compound & case & method & d$_{min}$(F_ads···Cu_surf), nonbonded [Å] & largest change in boron-fluorine bond length on adsorption [Å] \\
\hline
BF3 adsorbed on bare Cu(100) & coverage 0.99 per nm², intact & r2SCAN+rVV10 & 3.02 & 0.005 \\